diamond cubic Si [Fd-3m], B on Si's site next to interstitial H, charge 0, C3v symmetry, local vibrational mode: the highest of 3, an asymmetric B-H-Si stretch
functional: HSE06 at r2SCAN's lattice
remark: rough, as the stretch pulls hard on its neighbours
harmonic vibrational frequency (64-site supercell, single k-point): 2029 cm^-1

monoclinic hafnium dioxide [P2₁/c], Nb_Hf-Hᵢ complex, charge +1, C1 symmetry, local vibrational mode: the highest of 2, mainly a stretch of O-H
functional: HSE06 at r2SCAN's lattice
harmonic wavenumber: 3526 cm^-1

clean (0001) surface of ruthenium, band of the rock of CH3 bonded to N (the 2nd highest in wavenumber of 3 such; one mode per cell) at the reacting site before the step NMe2* + H* → HNMe2 (earlier: HNMe2 dissociates at a bond to H), 1.0 nm² cell
functional: PBEsol
remark: such values missed their lab check in r2SCAN+rVV10
harmonic wavenumber: 1060 cm^-1

Si₀.₅Ge₀.₅(100)-(2×1) at 1 ML H coverage (one H on each dimer atom), band of the Si-H stretch of SiH bonded to two Ge and Si (mixed with the Si-H stretch of SiH bonded to Ge and two Si; 2 modes per cell), 1.2 nm² cell
functional: r2SCAN+rVV10
remark: one random arrangement of the alloy
intensity-weighted mean harmonic frequency: 2161 cm^-1
anharmonicity-corrected wavenumber (Morse model): 2080 cm^-1
harmonic wavenumber ν̃ of the deuterated analogue (D instead of H): 1555 cm^-1

gaseous OsOF2⁺, doublet, cation of: difluorooxoosmium
functional: ωB97X-D3(BJ)
harmonic frequency 1 of 6 (lowest to highest): 177 cm^-1
harmonic frequency 2 of 6 (lowest to highest): 178 cm^-1
harmonic frequency 3 of 6 (lowest to highest): 217 cm^-1
harmonic frequency 4 of 6 (lowest to highest): 788 cm^-1
harmonic frequency 5 of 6 (lowest to highest): 792 cm^-1
harmonic frequency 6 of 6 (lowest to highest): 1200 cm^-1

β-Si3N4(0001) with 6.0 F and 6.0 NH per nm², band of the Si-F stretch of F bonded to Si (mixed with the motion of the slab's own bonds; 9 modes per cell), 1.5 nm² cell
functional: r2SCAN+rVV10
remark: such values missed their lab check in r2SCAN+rVV10
intensity-weighted mean harmonic frequency: 885 cm^-1
harmonic wavenumber ν̃ of the deuterated analogue (D instead of H): 887 cm^-1

4H-carborundum [P6₃mc], Si_C-Cᵢ complex, 4H polytype, charge 0, C1 symmetry, local vibrational mode: the highest of 3, mainly a stretch of C-C
functional: HSE06 at r2SCAN's lattice
harmonic wavenumber: 1279 cm^-1

hydroxylated α-Al₂O₃(0001) surface with 15.3 bridging OH groups per nm², band of the antisymmetric C-H stretch of CH3 bonded to Si (4 modes per cell) at the reacting site after the step O-H* + SiMe2(NMe2)2 → O-SiMe2(NMe2)* + HNMe2, 1.4 nm² cell
functional: PBEsol
remark: such values missed their lab check in r2SCAN+rVV10; the product may have lower forms
intensity-weighted mean harmonic frequency: 3027 cm^-1

gaseous PdF2⁺, quartet, cation of: palladium difluoride
functional: ωB97X-D3(BJ)
remark: a ground state's spin is unsure
harmonic frequency 1 of 4 (lowest to highest): 94 cm^-1
harmonic frequency 2 of 4 (lowest to highest): 97 cm^-1
harmonic frequency 3 of 4 (lowest to highest): 691 cm^-1
harmonic frequency 4 of 4 (lowest to highest): 797 cm^-1

gaseous Hf(O)H⁺, triplet, rearranged, cation of: hydridooxohafnium
functional: ωB97X-D3(BJ)
harmonic frequency 1 of 4 (lowest to highest): 411 cm^-1
harmonic frequency 2 of 4 (lowest to highest): 417 cm^-1
harmonic frequency 3 of 4 (lowest to highest): 816 cm^-1
harmonic frequency 4 of 4 (lowest to highest): 3906 cm^-1

monoclinic ZrO2 [P21/c], interstitial H next to interstitial O, charge -1, C1 symmetry, local vibrational mode: the 3rd highest of 3, a bend or wag of H across its bond to O
functional: r2SCAN
remark: may lie within the host's longitudinal optical band
harmonic wavenumber: 838 cm^-1
harmonic wavenumber after ¹⁶O → ¹⁸O isotopic substitution of the defect's oxygen: 833 cm^-1

alpha-quartz silicon(IV) oxide [P3₂21], As_Si-Oᵢ complex, charge +1, C1 symmetry, local vibrational mode: the only one, in a phonon gap
functional: r2SCAN
remark: its lab check passed, but had no case like this
harmonic wavenumber: 968 cm^-1
harmonic wavenumber after ¹⁶O → ¹⁸O isotopic substitution of the defect's oxygen: 952 cm^-1
harmonic LVM frequency (¹⁸O instead of ¹⁶O on one atom 1.47 Å away from the defect oxygen): 939 cm^-1

H-passivated Ge(110) surface with one H bonded to each top-layer Ge, band of the Ge-H stretch of GeH bonded to three Ge (12 modes per cell), 1.4 nm² cell
functional: r2SCAN+rVV10
intensity-weighted mean harmonic frequency: 2065 cm^-1
anharmonicity-corrected wavenumber (Morse model): 1985 cm^-1
harmonic wavenumber ν̃ of the deuterated analogue (D instead of H): 1471 cm^-1

monoclinic hafnium zirconate [Pc], V_O-Hᵢ complex, polar orthorhombic phase, Hf and Zr in alternate (001) planes, charge -1, at a 4-fold site of O, C1 symmetry, local vibrational mode: the highest of 2
functional: PBEsol at r2SCAN's lattice
harmonic wavenumber: 1549 cm^-1

ZB gallium monoarsenide, N_As-Hᵢ complex, charge +1, C3v symmetry, local vibrational mode: the 3rd highest of 4, 2-fold degenerate
functional: HSE06 at r2SCAN's lattice
harmonic vibrational frequency (64-site supercell, single k-point): 436 cm^-1

InGaZnO4 [P2/m], N on O's site next to a vacancy of In, Ga and Zn ordered in rows, charge +2, C1 symmetry, local vibrational mode: the 3rd highest of 3
functional: RPBE at r2SCAN's lattice
remark: its lab check passed, but had no case like this
harmonic wavenumber: 832 cm^-1

gaseous PFCl⁺, singlet, cation of: chlorofluorophosphorus
functional: ωB97X-D3(BJ)
harmonic frequency 1 of 3 (lowest to highest): 328 cm^-1
harmonic frequency 2 of 3 (lowest to highest): 691 cm^-1
harmonic frequency 3 of 3 (lowest to highest): 1005 cm^-1

2H-WS2 [P63/mmc], interstitial H, 2H polytype, at the measured lattice, charge -1, Cs symmetry, local vibrational mode: the 3rd highest of 4, a bend or wag of H across its bond to S
functional: RPBE
harmonic wavenumber: 667 cm^-1

monoclinic gallia, N_O-V_Ga complex, charge +4, at a 4-fold site of Ga and a 4-fold site of O, C1 but nearly Cs symmetry, local vibrational mode: the 3rd highest of 3, mostly of atoms other than the defect's N
functional: r2SCAN
remark: its lab check passed, but had no case like this
harmonic wavenumber: 1082 cm^-1

(10-10) face of GaN whose topmost Ga atoms each carry one NH₂ and whose topmost N atoms each carry one H, band of the wag of NH2 bonded to Ga (mixed with the rock of NH2 bonded to Ga; 6 modes per cell), 1.0 nm² cell
functional: PBEsol
intensity-weighted mean harmonic frequency: 698 cm^-1

wurtzite aluminium nitride [P6₃mc], B_Al-Be_Al complex, charge -1, C1 symmetry, local vibrational mode: the only one, in a phonon gap
functional: r2SCAN
remark: its lab check passed, but had no case like this
harmonic wavenumber: 598 cm^-1
harmonic vibrational frequency with the defect's ¹¹B replaced by ¹⁰B: 601 cm^-1

hydroxylated MgO(111), with 13.1 bridging OH per nm², band of the O-H stretch of OH bonded to three Mg (12 modes per cell), 0.9 nm² cell
functional: PBEsol
remark: such values missed their lab check in r2SCAN+rVV10
intensity-weighted mean harmonic frequency: 3825 cm^-1

Si2N2O [Cmc21], interstitial H, charge -1, C1 symmetry, local vibrational mode: the highest of 2, mainly a stretch of Si-H
functional: PBEsol at r2SCAN's lattice
harmonic wavenumber: 1923 cm^-1

gaseous RuHF, name: fluorohydridoruthenium
functional: ωB97X-D3(BJ)
remark: a ground state's spin is unsure
harmonic frequency 1 of 3 (lowest to highest): 270 cm^-1
harmonic frequency 2 of 3 (lowest to highest): 607 cm^-1
harmonic frequency 3 of 3 (lowest to highest): 1869 cm^-1